Simulation summary

crystal, space group, system, theory, third- to second-order force ratio F3/F2 in percent at classical thermal displacements, four-phonon percentage of the total scattering rate of heat-carrying phonons, coherence contribution to lattice thermal conductivity in percent
TlHgO, "C2/m, #12", at 300 K, r2SCAN+rVV10, 23, 13, 5